| formula | system | method | remark | impurity segregation energy with respect to the substitutional position in bulk Si (negative = attractive) [eV] |
|---|---|---|---|---|
| Au substituting for Si at the Σ19 (331)[1-10] symmetric tilt grain boundary in diamond-cubic Si | substituting on the most open Si site, charge 0, one solute atom per 0.97 nm² | r²SCAN | not checked against measurements | -0.64 |